{"formula": "B2 NiAl", "sg": "Pm-3m", "case": "(110) surface, 8.1 Å film", "expt.": "bulk NiAl (CsCl structure, Pm-3m): band gap = 0 eV (metallic, no gap)", "xc": "PW91", "calculated band gap [eV]": 0.00}
{"formula": "Si5GeN8", "sg": "Pm", "xc": "HSE06", "calculated band gap [eV]": 5.59}